DFT results

At the DFT (PBE) level, O substituting for N (next to 5 Nb and 1 Ti) in TiNb2CN2 in I4mm (10% O) shows a unit-cell edge length a of 3.120 Å, a cell parameter along the c axis of 13.15 Å, a mean distance between the dopant and its 6 nearest neighbours of 2.340 Å and a change in average atomic volume of 0.517 %. According to DFT (PBEsol), ordered Sn0.5Si0.5O2 in #20 has a lowest zone-center optical phonon frequency (negative if imaginary) of 62.15 cm-1 and a ⟨ε∞⟩ of 2.819.